DFT results

WSe<sub>3</sub> in No. 130 by PBE => electron band mass 0.72 m_e
MgZn3O4 in P-43m by PBEsol => electron band mass 0.19 m_e